Calculated properties

Crystal, Case, Functional, Remark, Transition level above valence band (+1/-1) [eV], Transition level below conduction band (+1/-1) [eV]
melt-quenched amorphous O₆₀Sn₂₀Zn₂₀, "H on the O site, mean value for the sites sampled", DFT-HSE06, this method failed its lab check; a learned potential made the glass; often metastable, 2.76, -0.29